Computed values

| crystal | case | method | remark | result |
|---|---|---|---|---|
| Ru (0001), bare | tetrakis(dimethylamido)hafnium adsorbed on a full inhibitor layer of benzenethiol (bound by PhSH → C6H5S* + ½ H2; 1.9 per nm²), less one molecule per cell,, 1.57 nm² cell | rev-vdW-DF2//r²SCAN+rVV10 | not checked against measurements; the inhibitors move aside, over an unknown barrier | ΔE_ads for the molecularly adsorbed state (negative = stable) -2.14 eV |
| bare a-HfO2 | reaction Mo(CO)6 → Mo(CO)5* + CO, 1.19 nm² cell | r²SCAN+rVV10 | not checked against measurements; one patch of a glass that a learned potential made | E(adsorbed products) − E(separated reactants) -0.90 eV; reaction energy from the separated reactants to the separated products -0.63 eV |
| a-SiO2 with an OH site density of 4.1 sites/nm² | reaction [C6H6O3P]* + Ru(tmm)(CO)3 → [C6H6O3P]Ru(tmm)(CO)2* + CO (Ru(tmm)(CO)3 = tricarbonyl(trimethylenemethane)ruthenium) at a full inhibitor layer of phenylphosphonic acid (bound by PhPO3H2 + OH* → PC6H6O3* + H2O; 3.4 per nm²), less one molecule per cell,, 1.45 nm² cell | HSE06-D3(BJ)//r²SCAN+rVV10 | not checked against measurements; an unconfirmed saddle; one patch of a glass that a learned potential made; the slab has a lower form | transition-state energy referenced to the reactants at infinite separation 0.95 eV; activation energy from the adsorbed state 1.82 eV |
| bare W(110) | reaction TaCl5 → TaCl4* + Cl* at a full inhibitor layer of butanethiol (bound by BuSH → C4H9S* + ½ H2; 6.1 per nm²), 1.48 nm² cell, gas at 10 Pa | transition-state theory on optB88-vdW//r²SCAN+rVV10 | not checked against measurements; a higher saddle may lie on the way; an unconfirmed saddle; the inhibitors move aside, over an unknown barrier; with estimated vibrations | log10 of the first-order rate constant for reaction of the adsorbed species, in s⁻¹, at 400 °C -13.2 |
| bare TiN(100) | reaction Ru(EtCp)(NC4H4) → Ru(EtCp)* + NC4H4* (Ru(EtCp)(NC4H4) = (ethylcyclopentadienyl)(pyrrolyl)ruthenium) at a full inhibitor layer of butanethiol (bound by BuSH → C4H9S* + ½ H2; 5.6 per nm²), 1.78 nm² cell | optB88-vdW//r²SCAN+rVV10 | not checked against measurements; from a constrained structure, not a true saddle; the inhibitors move aside, over an unknown barrier; the reference layer relaxed to a lower form | transition-state energy referenced to the reactants at infinite separation 6.35 eV; ETS(inhibited) − ETS(uninhibited), each at its best site 6.94 eV |
| Cu (110), bare | reaction C5H14NSi* → CH2* + C4H12NSi* at a full inhibitor layer of (dimethylamino)trimethylsilane (bound by SiMe3(NMe2) → SiC5H14N* + ½ H2; 1.9 per nm²), 1.08 nm² cell | r²SCAN+rVV10 | this method missed its lab check on layers' densities and losses; the saddle may be that of another motion | activation energy 1.41 eV |